Calculated properties

PbCd₃Se₂Te₂ (space group Cm, #8) was studied in PBE+D3(BJ), where its me* equals 0.23 mₑ. Within DFT-PBE, Ge₅SiN₈ (space group Pm, #6) is found to have a me* of 0.27 mₑ. Li₂VNbO₆ (space group Fm3̄m, #225) was studied in rSCAN (remark: doubtful), where its me* equals 0.42 mₑ. Within DFT-PBE, CdZn4S4Se (space group R3m) (+0.75% biaxial strain in the (0001) plane) is found to have a me* of 0.15 mₑ. Mg2CdO3 (space group C2/m) (+1.5% biaxial strain in the (100) plane, other dimensions held) was studied in DFT (LDA), where its me* equals 0.26 mₑ. GeO2 (space group Ima2) was studied in DFT (LDA), where its me* equals 0.50 mₑ. SrBaHfTiO₆ (space group P4/mmm, #123) (on the lattice of SrBaHfZrO6) was studied in DFT-r2SCAN, where its me* equals 0.77 mₑ. Within DFT-r2SCAN, Li₄ZrCO₆ (space group C2, #5) is found to have a me* of 1.51 mₑ. AlAs (space group F-43m) (on the lattice of AlP) was studied in DFT-PBE, where its me* equals 0.29 mₑ. Measurements on unstrained AlAs (F-43m) find an electron mass of 0.34 m_e (300 K, density-of-states, per valley). GaAlN₂ (space group P3m1, #156) (+1.6% biaxial strain in the (0001) plane) was studied in GLLB-SC, where its me* equals 0.25 mₑ. ScIn₂AlO₆ (space group R3, #146) (-1% uniaxial strain along [0001]) was studied in DFT-PBE, where its me* equals 0.31 mₑ. Within RPBE, In₄GaAlP₆ (space group P3m1, #156) is found to have a me* of 0.15 mₑ.